With r²SCAN, we obtain for La2Ni in C2/m a La-5d N(EF) per eV per La atom of 0.92, a La-4f N(EF) per eV per La atom of 0.097 and a Ni-3d N(EF) per eV per Ni atom of 0.31.

Calculations on Ba2SnBiP in P2_1/m with r2SCAN+rVV10 yield a Ba-5d N(EF) per eV per Ba atom of 0.021, a Sn-5s N(EF) per eV per Sn atom of 0.017, a Sn-5p N(EF) per eV per Sn atom of 0.026, a Bi-6s N(EF) per eV per Bi atom of 0.003, a Bi-6p N(EF) per eV per Bi atom of 0.093 and a P-3p N(EF) per eV per P atom of 0.044.

With r2SCAN+rVV10, we obtain for Sr3AgGa in Cmcm a Sr-4d N(EF) per eV per Sr atom of 0.63, an Ag-4d N(EF) per eV per Ag atom of 0.060, a Ga-4s N(EF) per eV per Ga atom of 0.017 and a Ga-4p N(EF) per eV per Ga atom of 1.07.

Calculations on TaNi4Al3 in R-3m with r²SCAN yield a Ta-5d N(EF) per eV per Ta atom of 0.95, a Ni-3d N(EF) per eV per Ni atom of 0.49 and an Al-3p N(EF) per eV per Al atom of 0.23.

With r²SCAN, we obtain for BaAgAu3 in Cmcm a Ba-5d N(EF) per eV per Ba atom of 0.18, an Ag-4d N(EF) per eV per Ag atom of 0.026 and an Au-5d N(EF) per eV per Au atom of 0.030.

With r²SCAN, we obtain for La3PdCu3 in Imm2 a La-5d N(EF) per eV per La atom of 1.08, a La-4f N(EF) per eV per La atom of 0.10, a Pd-4d N(EF) per eV per Pd atom of 0.12 and a Cu-3d N(EF) per eV per Cu atom of 0.072.

With r²SCAN, we obtain for Ni3ZnGa2 in P4/mmm a Ni-3d N(EF) per eV per Ni atom of 0.58, a Zn-3d N(EF) per eV per Zn atom of 0.011, a Ga-4s N(EF) per eV per Ga atom of 0.048 and a Ga-4p N(EF) per eV per Ga atom of 0.25.

With r²SCAN, we obtain for CuAgZn5 in P4/mmm a Cu-3d N(EF) per eV per Cu atom of 0.063, an Ag-4d N(EF) per eV per Ag atom of 0.043 and a Zn-3d N(EF) per eV per Zn atom of 0.006.